DFT results

crystal, functional, remark, valence offset (film less substrate) [eV], conduction offset (film less substrate) [eV]
film of rhombohedral RbLuS₂(101̄4) on orthorhombic CsPbBr₃(010), r2SCAN+rVV10 with HSE06 band edges, -, 0.155, 1.72
"film of cubic AgCl(110) on tetragonal SnO₂(100), lattice match 3", r2SCAN+rVV10 with HSE06 band edges, -, 2.42, 1.92
film of orthorhombic SrCaGe(100) on rhombohedral CdCl₂(0001), r2SCAN+rVV10 with HSE06 band edges, -, 4.69, 0.682
film of cubic Sc₄C₃(110) on cubic BaSnO₃(110), r2SCAN+rVV10 with HSE06 band edges, -, 3.54, 1.92
I4/mcm Ba3SiO5(112) on Fddd Sc2S3(001), r2SCAN+rVV10 with HSE06 band edges, -, -1.44, 1.56
film of cubic CdSe(100) on orthorhombic MoO₃(100), r2SCAN+rVV10 with HSE06 band edges, -, 2.79, 0.981
Fm-3m SrSe(100) on F-43m YNiBi(110), r2SCAN+rVV10 with HSE06 band edges, -, -1.97, 0.748
film of trigonal BaSb₂O₆(101̄1) on wurtzite-derived Zn₂PN₃(100), r2SCAN+rVV10 with HSE06 band edges, -, -2.29, -1.64
film of tetragonal InGaSb₂(100) [zincblende (110)] on rutile-type CoF₂(100), r2SCAN+rVV10 with HSE06 band edges, -, 2.83, -2.02
film of cubic VFeSb(100) on rock-salt NiO(100), r2SCAN+rVV10 with HSE06 band edges, -, 1.18, -2.00
"film of trigonal TiS₂(0001) on hexagonal MoSe₂(0001), lattice match 2", r2SCAN+rVV10 with HSE06 band edges, -, 0.0425, -0.744
film of trigonal TiS₂(0001) on monoclinic Ga₂O₃(100), r2SCAN+rVV10 with HSE06 band edges, -, 1.69, -1.86
film of hexagonal LaBr₃(101̄0) on tetragonal LaCuOSe(100), r2SCAN+rVV10 with HSE06 band edges, -, -2.80, -1.02
film of rhombohedral KErS₂(101̄4) on cubic Rb₂Se(110), r2SCAN+rVV10 with HSE06 band edges, 4f levels left out, -0.249, 0.319
film of hexagonal GaN(112̄0) on zinc-blende BN(110), r2SCAN+rVV10 with HSE06 band edges, -, 0.738, -1.85
film of orthorhombic K₂S₃(100) on hexagonal Na₃P(101̄1), r2SCAN+rVV10 with HSE06 band edges, -, -1.24, -0.0297